DFT results

## ordered CuAlTe0.5Se0.5S (P1, no. 1)
vdW-DF-cx results
remark: doubtful: it includes the strain energy of another functional's geometry
energy of mixing from Cu2Al2SeS3 and Cu2Al2Te3Se in the C2 structure: 21.84 meV/atom